crystal & space group & system & method & result \\
\hline
Ca5Ga intermetallic & No. 123 & (110) surface plane, 10.6-Å-thick slab & optB88-vdW & electronic density of states near the Fermi level (within about 0.2 eV) 0.995 states/eV per atom \\
IrPd3 intermetallic & No. 139 & (100) surface plane, 5.8-Å-thick slab & r²SCAN & electronic density of states near the Fermi level (within about 0.2 eV) 1.693 states/eV per atom \\
C54 titanium digermanide (010) surface & No. 70 & 10.7-Å-thick slab & r2SCAN+rVV10 & electronic density of states near the Fermi level (within about 0.2 eV) 0.462 states/eV per atom \\
FeRhCoGa intermetallic & No. 216 & (110) surface plane, 6.2-Å-thick slab & PBEsol & electronic density of states near the Fermi level (within about 0.2 eV) 0.732 states/eV per atom; spin polarization near the Fermi level -41.79 %; highest spin magnetic moment among all atomic sites 3.023 μB \\